When the (40-3) surface of CdBe3Se4 (space group P21) is calculated with r²SCAN, the IP is 6.2 eV.